Calculated properties

Crystal; Space group; System; Method; Remark; Result
GaAgMgBa; R3m, #160; Mg_{Ag}^×, 32-atom supercell, referenced to the pure elements; HSE06; doubtful: it includes the strain energy of another functional's geometry; E_form 0.58 eV
CuPd2Ca2; Immm, #71; (1 0 0)-oriented surface, 4.2-Å-thick slab; HSE06; doubtful: it includes the strain energy of another functional's geometry; surface energy σ 0.96 J m-2
Ru6MgAs4; P-6m2, #187; Fe_{Ru} (4-fold site), 1 in every 18 substituted; HSE06; -; DOS near E_F (about ±0.4 eV) 0.373 states/eV per atom
Eu2Zn4SiGe3; Amm2; -; HSE06; doubtful: it includes the strain energy of another functional's geometry; ΔH_f -0.38 eV/atom
KGeH3; Pmn21; neutral K vacancy, 40-atom cell, from the pure elements; PBEsol; -; E_form 2.87 eV
Fe2LaKO6; P4/mmm, #123; Mn_{Fe}, 1 in every 8 substituted; HSE06; -; "DOS near E_F (about ±0.4 eV) 0.072 states/eV per atom; spin polarization near the Fermi level 97.11 %; M_tot per cell 31 Bohr magnetons; maximum local spin moment 3.806 Bohr magnetons"
ZnHgS2; Pmc21, #26; -; r²SCAN+D3(BJ)-ATM; -; V/N 22.3 Å^3/atom
L12 TaRh3; Pm-3m; (111) surface, 8.9 Å film; r²SCAN; -; DOS near E_F (about ±0.2 eV) 0.973 states/eV per atom
CuLa3; P4/mmm, #123; (1 1 0)-oriented surface, 5.1-Å-thick slab; PBEsol; -; DOS near E_F (about ±0.2 eV) 1.796 states/eV per atom
GaTi3Zr3Sb2; P-62m, #189; -; MACE-MPA-0 (machine-learned potential); -; V/N 19.9 Å^3/atom
Al5Cu2CoRu; Imm2, #44; (0 1 0)-oriented surface, 18.5-Å-thick slab; MS-PBEl; -; total magnetic moment per atom 0.18 μ_B/atom
WCaSr2N4; Pmn21, #31; Nb_{W}, 1 in every 4 substituted; PBEsol; doubtful; "M_tot per cell 0.319 Bohr magnetons; maximum local spin moment 0.096 Bohr magnetons"